Calculated properties

1. low-density non-crystalline InGaZnO₄ (mass density 4.75 g/cm³), O atom (neighbours Ga at 1.81 Å (which has 4 O), Ga at 1.89 Å (4 O), Zn at 2.04 Å (4 O)), defect-free, quenched sample 4: HSE06 ΔSCF on r²SCAN geometries (remark: not checked against measurements; a learned potential made the glass) O 1s chemical shift in binding energy, referenced to the average of all O sites in the defect-free film -0.24 eV
2. gas-phase reaction WOCl₄ + SiH₃N(CH₃)₂ → WO(N(CH₃)₂)Cl₃ + SiH₃Cl: PBE0-D3(BJ)//ωB97X-D3(BJ) (remark: not checked against measurements) enthalpy of reaction at 298 K -67.3 kJ mol⁻¹
3. anatase (TiO₂), Cr substituting for Ti (CrTi), in its lowest form at each charge: HSE (remark: an unsure charge correction; the supercell may bias an open shell's anisotropy; not checked against measurements) E_f(strained) − E_f(unstrained) for q = +1 at EF = E_VBM, hydrostatic ΔV/V0 = +1.5% 10 meV, strain-induced shift in formation energy under +2% in-plane biaxial strain on (001), q = +1, EF = E_VBM 41 meV, ΔE_form (+1% strain, uniaxial stress ∥ [100], q = +1, EF at VBM, most stable orientation) -7 meV
4. single Ti atom on freestanding h-BN monolayer with a 21.8° tilt grain boundary of pentagon-heptagon (5-7) pairs containing N-N bonds: rev-vdW-DF2 on r²SCAN+rVV10 geometries (remark: not checked against measurements; a lower path may be missing; the highest hop lies on one face, not in the crossing) through-sheet diffusion barrier from the deepest site 3.40 eV
5. Cu(acac)2 adsorbed on Al-terminated θ-CuAl2(001) precovered with 1.1 acac per nm², 1.83 nm² cell, acac: acetylacetonate: rev-vdW-DF2 (remark: it may split as it lands) max. Cu-O bond length (adsorbate) 2.18 Å
6. gas-phase ligand exchange Hf(N(CH3)2)4 + BH3 → HfH(N(CH3)2)3 + BH2N(CH3)2: ωB97X-D3(BJ) ΔrS(298 K, 1 bar) 2.9 J/(mol K), ΣZPE(products) − ΣZPE(reactants) 11.7 kJ mol⁻¹
7. EI fragmentation pathway MnH + e⁻ → Mn⁺ + H + 2e⁻ (gas phase): PBE0-D3(BJ)//ωB97X-D3(BJ) (remark: not checked against measurements; a ground state's spin is unsure) 0 K thermochemical limit for the reaction 8.88 eV
8. monoclinic HfO2 [P21/c], Bi on Hf's site, in its lowest form at each charge: DD-r²SCAN (remark: not checked against measurements) E(+/-) - E_VBM 2.53 eV, pressure coefficient of the (+1/-1) transition level relative to the valence band maximum 34 meV/GPa, d[EC − ε(+1/-1)]/dP -27 meV/GPa
9. the reaction Ni(iPr-dad)2* → Ni(CH3CH(CH3)NCHCHNC(CH3)CH3)(iPr-dad)* + H* on Al/Ni-terminated NiAl(110), iPr-dad: 1,4-diisopropyl-1,4-diazabutadiene: optB88-vdW//rev-vdW-DF2 (remark: this method puts whole depositions too far uphill) ΔEr (each adsorbed species calculated separately) -0.88 eV
10. OH-terminated amorphous Al₂O₃ (7.2 OH nm⁻²), reaction O-H* + Mo(NtBu)2(NMe2)2 → O-Mo(NtBu)2(NMe2)* + HNMe2 (Mo(NtBu)2(NMe2)2 = bis(tert-butylimido)bis(dimethylamido)molybdenum) at a full inhibitor layer of acetylacetone (enol) (bound by Hacac + OH* → C5H7O2* + H2O; 3.6 per nm²), 1.11 nm² cell, gas at 10 Pa: transition-state theory on r²SCAN+rVV10 (remark: not checked against measurements; a surface atom is drawn up, over an unknown barrier; an unconfirmed saddle; crowded by its periodic images; one patch of a glass that a learned potential made; the slab has a lower form; with estimated vibrations) log₁₀ of the net reaction rate per surface site (s⁻¹) at 150 °C, side reactions ignored -15.3, log₁₀ of the net reaction rate per surface site (s⁻¹) at 250 °C, side reactions ignored -13.5, log₁₀ of the net reaction rate per surface site (s⁻¹) at 350 °C, side reactions ignored -12.2
11. rearranged form of bare β-Ga2O3(010), after replacing 5.1 O per nm² by S, 1.37 nm² cell: RPBE//r²SCAN+rVV10 modification-induced vacuum level shift, measured against the potential deep inside the slab 0.16 eV
12. free-standing (112) slab of tetragonal (P42/nmc) Hf₀.₅Zr₀.₅O₂ with 10 cation layers, indexed on a 3.6 × 3.6 × 5.2 Å cell, Hf and Zr in alternate planes, bare: r²SCAN+rVV10 (remark: not checked against measurements; it may have no barrier to the lower form; only metastable) ECoN in cation layer 1 from the surface (mean of both sides) 5.2, ECoN in cation layer 2 from the surface (mean of both sides) 5.9, ECoN in cation layer 3 from the surface (mean of both sides) 6.6, ECoN in cation layer 4 from the surface (mean of both sides) 6.4, ECoN in cation layer 5 from the surface (mean of both sides) 6.6